r²SCAN gives a (110) film of Ni3InAl2 (about 8 Å thick (on the ordered crystal's own axes), with Mg for the outermost Al) a calculated band gap of 0.00 eV. r²SCAN gives the (110) Nb₅Mo₄Co surface in P4/mmm, No. 123 (film thickness 9.0 Å) a surface energy of 2.46 J/m2. r²SCAN gives neutral interstitial Li in sodium hexafluorotitanate in P3̄1m, No. 162 (supercell of 27 atoms) a calculated widest gap near the Fermi level of 5.178 eV and a calculated gap between filled and empty levels of 0.000 eV. rev-vdW-DF2 predicts that the (110) CaY₂Ru surface in P4/mmm, No. 123 (film thickness 9.6 Å) has a density of states within about 0.2 eV of the Fermi level of 0.998 states/eV per atom.